{"formula": "KNaO₆Ta₂", "sg": "P4/mmm", "xc": "DFT (r2SCAN)", "remark": "without LO-TO splitting", "highest Γ-point phonon frequency [1/cm]": 885}
{"formula": "Al₂LiPd", "sg": "Fm3̄m", "xc": "LAK", "near-Fermi-level density of states (DOS, window half-width ≈ 0.2 eV) [states/eV per atom]": 0.213, "mean Fermi velocity ⟨vF⟩ [10⁵ m/s]": 11.29}